Calculated properties

a LiCaO(110) slab (P4/nmm) was studied in DFT (r2SCAN), where its work function φ equals 2.32 eV.
Zn₃(PO₄)₂ (zinc phosphate) (R-3m) was studied in DFT-PBEsol, where its volumetric mass density equals 4.97 g/cm^3 and its energy relative to the most stable decomposition products equals 110 meV/atom. Measurements on Zn3(PO4)2 (monoclinic) find a density of 4 g/cm³ (288 K).